{"compound": "alpha-cristobalite SiO2 (101) surface carrying 4.9 × 10¹⁴ single silanols/cm²", "system": "gain peak (mostly the symmetric C-H stretch of CH3 bonded to N) in the infrared difference spectrum (after less before, reacting groups only, field normal to the surface, 20 cm-1 line width) of the step O-SiMe3* + SiH(NMe2)3 → O-SiH(NMe2)2* + SiMe3(NMe2) (earlier: SiMe3(NMe2) binds at O-H and loses NMe2 as HNMe2), supercell cross-section 1.6 nm²", "method": "r2SCAN+rVV10", "remark": "such values missed their lab check in r2SCAN+rVV10; the product may have lower forms", "band position (harmonic approximation) [cm-1]": 2972}
{"compound": "monoclinic HfO2", "space_group": "P2_1/c", "system": "Si_Hf–Nb_Hf pair, charge 0, spin 1/2, about C1 symmetry, nucleus: Hf with 7 O at 2.09 to 2.25 Å, 3.44 Å from the atom with the most spin", "method": "DFT-HSE06", "site spin magnetisation (Voronoi-cell integration) [electrons]": 0.005, "d-orbital spin population in the atom's PAW sphere [electrons]": 0.005}
{"compound": "fully passivated Si(100)-2×1 with one OH on each dimer atom along one side of the row and one H on each along the other", "system": "band of the Si-O stretch of O bonded to Hf and Si (mixed with the antisymmetric Hf-O stretch of O bonded to Hf and Si; the lower in wavenumber of 2 such; one mode per cell) at the reacting site after the step O-H* + O-HfCl3* → (O)2HfCl2* + HCl (earlier: HfCl4 binds at O-H and loses Cl as HCl), supercell cross-section 1.2 nm²", "method": "r2SCAN+rVV10", "remark": "the product may have lower forms", "band position (harmonic approximation) [cm-1]": 830, "ω_harm (D in place of H) [cm-1]": 830}